First-principles data

2H-NaTaS2 was studied in r2SCAN, where its formation energy equals -1.4 eV/atom.
Within r2SCAN, tetragonal Al1 Ge1 Ho1 O1 in P4/nmm is found to have a formation energy of -1.8 eV/atom.
Within HSE06, orthorhombic K2 O4 P1 Tl1 in Imm2 is found to have a formation energy of -2.0 eV/atom.
CaIn2Sn in P4/mmm was studied in r2SCAN, where its formation energy equals -0.4 eV/atom.
triclinic F6 La1 Ni1 in P-1 was studied in r2SCAN+U, where its formation energy equals -3.2 eV/atom.
Within r2SCAN+rVV10, Tl2CuI3 in Cmcm (no spin) is found to have a formation energy of -0.5 eV/atom.
trigonal C1 Ga1 Nb1 Sc1 in P-3m1 was studied in r2SCAN, where its formation energy equals -0.6 eV/atom.
hexagonal B3 La1 N4 in P-62c was studied in r2SCAN, where its formation energy equals -1.4 eV/atom.